DFT results

CaF2 (Fm-3m), La on Ca's site next to interstitial H, charge 0, C4v symmetry; HSE06 at r²SCAN's lattice; hydrogen–lanthanum bond distance in the defect center 2.301 Å